{"formula": "Si0.75Ge0.25 (001) 2x1, clean, fully strained to Si, in-plane strain −1.0%", "case": "reaction B (adatom) + Si (top layer) → B (top layer) + Si (adatom) (an adatom's exchange into the top layer), 2.36 nm² supercell", "xc": "r2SCAN+rVV10", "remark": "one random arrangement of the alloy", "lower bound on the transition state's imaginary frequency [cm-1]": 208}
{"formula": "an O vacancy in amorphous In-Ga-Zn oxide (In:Ga:Zn = 3:1:2)", "case": "mean over sites, Fermi level at the conduction band minimum, against ½O2", "xc": "r2SCAN", "remark": "a learned potential made the glass; not checked against measurements", "formation energy (charge +2) [eV]": 2.47}
{"formula": "[RuO2F(OH)2]⁻(aq)", "case": "trigonal bipyramidal, S = 0", "xc": "B3LYP-D4/C-PCM with 12 explicit outer waters", "remark": "a closed shell was kept, though an open one is lower", "mean bond length from Ru to F [Å]": 2.083, "mean bond length from Ru to oxo [Å]": 1.683, "mean bond length from Ru to hydroxide [Å]": 1.918, "number of hydrogen bonds donated to the outer waters": 2, "number of hydrogen bonds accepted from the outer waters": 6}
{"formula": "gas-phase EI fragmentation pathway AlH(NH3) + e⁻ → [AlH]⁺ + NH3 + 2e⁻", "xc": "r2SCAN-D4//ωB97X-D3(BJ)", "remark": "not checked against measurements", "thermochemical threshold energy at 0 K [eV]": 8.62}
{"formula": "gas-phase dissociative electron attachment e⁻ + ZrCl4(NMe3) → ZrCl4⁻ + NMe3", "xc": "r2SCAN-D4//ωB97X-D3(BJ)", "remark": "not checked against measurements", "thermochemical threshold energy at 0 K [eV]": -0.57}
{"formula": "Ar–Sn pair (neutral atoms, isolated)", "case": "lowest-energy state found, classical scattering from the repulsive branch, as a function of c.m. collision energy", "xc": "scalar-relativistic LDA", "remark": "not checked against measurements", "momentum-transfer cross section (at 100 eV) [Å²]": 4.52, "momentum-transfer cross section (at 300 eV) [Å²]": 2.65, "momentum-transfer cross section (at 1000 eV) [Å²]": 1.37, "momentum-transfer cross section (at 3000 eV) [Å²]": 0.671}
{"formula": "MoO(OH)* dissociation to MoO* + OH* on β-Mo2N(001) (Mo/N termination)", "xc": "RPBE//rev-vdW-DF2", "activation barrier from the adsorbed reactant [eV]": 1.45}
{"formula": "antipolar Pbca HfO2 doped with 6.25 cat.% Ce that successively fills adjacent cation planes perpendicular to the b axis of the polar phase", "case": "variable-cell relaxation to zero stress, Hf30Ce2O64 supercell", "xc": "HSE06 on r2SCAN+rVV10 geometries", "remark": "not checked against measurements", "energy relative to the polar Pca21 phase [meV per formula unit]": -10.1}
{"formula": "amorphous indium gallium zinc oxide with an atomic ratio of In:Ga:Zn = 1:1:4", "case": "Ga atom (bonded to 4 O; 3.16 Å from the defect) at an O vacancy holding one H (charge +1; as H on metal; the missing O was bonded to 2 Ga and 1 Zn; nearest metals Zn at 1.9 Å, Ga at 1.9 Å, Ga at 1.9 Å, Ga at 3.2 Å and Ga at 3.4 Å)", "xc": "HSE06 on r2SCAN geometries", "remark": "such values missed their lab check; a learned potential made the glass", "quadrupole coupling C_Q of ⁷¹Ga [MHz]": -8.4}
{"formula": "m-HfO2(-111) fluorinated to 18.3 F per nm²", "case": "ligand transfer F* + HI → I* + HF, which hands I to a top Hf atom (originally bonded to 5 F and 3 O), 1.31 nm² supercell", "xc": "rev-vdW-DF2//r2SCAN+rVV10", "remark": "not checked against measurements; the starting site has a lower form; the surface is metastable, as it has a lower form", "adsorption energy before reaction (negative if bound) [eV]": -0.27, "reaction energy (from the separated reactants to the separated products) [eV]": 0.65, "reaction energy (from the separated reactants to the adsorbed products, before desorption) [eV]": 0.42, "desorption energy of the gaseous product [eV]": 0.22}
{"formula": "an SnS-type monolayer of GeS", "case": "relaxed from a polar start", "xc": "r2SCAN+rVV10", "remark": "not checked against measurements", "valence band maximum relative to the vacuum above (at Γ) [eV]": -5.331, "conduction band minimum relative to the vacuum above (at Γ) [eV]": -3.359}
{"formula": "Al3Os2", "sg": "I4/mmm", "case": "Os–Al vacancy pair", "xc": "PBEsol", "remark": "the same calculation in r2SCAN missed its lab check on diffusion in compounds; uses lower magnetic states in which it wasn't relaxed", "effective formation energy (stoichiometric crystal at 300 °C) [eV]": 3.37}